{"compound": "amorphous SiO2 surface bearing 4.1 OH groups per nm²", "system": "MoCl5 adsorbed on a full inhibitor layer of benzotriazole (bound by benzotriazole + OH* → C6H4N3* + H2O; 2.1 per nm²), less one molecule per cell,, cell footprint 1.45 nm²", "method": "r²SCAN+rVV10", "remark": "one patch of a glass that a learned potential made; the reference layer relaxed to a lower form; the slab has a lower form", "nearest-neighbour distance from the molecule's Cl to surface H [Å]": 2.34, "nearest-neighbour distance from the molecule's Mo to surface O [Å]": 2.29, "height of the precursor's Mo relative to the undisturbed layer's topmost non-H atom [Å]": 0.0, "q_Bader of the adsorbed molecule [e]": -0.08}
{"compound": "amorphous InGaZnO4 of low density (5.24 g/cm³)", "system": "In atom (bonded to 4 O and 1 H; to 4 O without the defect; 1.92 Å from the defect) at interstitial H (charge -1; as H on metal; nearest metals In at 1.8 Å, In at 1.9 Å, Zn at 2.6 Å, Ga at 2.8 Å and In at 3.4 Å)", "method": "DFT (r2SCAN)", "remark": "such values missed their lab check, which had only other elements; a learned potential made the glass; usually not the lowest form at this charge; includes a lasting rearrangement of the glass", "¹¹⁵In quadrupolar coupling constant C_Q [MHz]": 205, "quadrupolar asymmetry": 0.34}